- InCa8Sr23O32 [P4/mmm]: r²SCAN0 enthalpy of formation -2.91 eV atom⁻¹
- In7Zn8ScP8S8 [R3m]: B3LYP net magnetization 0.00 μB/atom
- Mg4YBa3 [P4/mmm], (104)-oriented surface: r2SCAN meta-GGA surface energy per unit area 0.56 J/m2
- Au15Ag40Pt [P1]: r2SCAN meta-GGA modulus of elasticity in shear 30 GPa, elastic modulus 83 GPa